hybrid DFT (HSE06) predicts that Al4Pt4TaV3 (P-43m) has a cell volume per atom of 17 Å³/atom. HSE06+D3(BJ) gives AlTe (R-3m) a frequency of the lowest Γ-point optical mode (negative values denote imaginary frequencies) of 52.16 1/cm.